Formula	System	Theory	Remark	Mean electron velocity over the first 50 nm of travel (E = 100 kV/cm) [10⁷ cm/s]	Electron drift mobility in the field direction from Monte Carlo simulation [cm² V⁻¹ s⁻¹]
defect chalcopyrite ZnIn2Te4	bands: hse06, direction: fastest, kelvin: 300, field: 100, length: 50, height: 0.34	ensemble Monte Carlo (on r²SCAN's valleys corrected by HSE06, with an input set by hand)	with an input chosen by hand	2.59	1100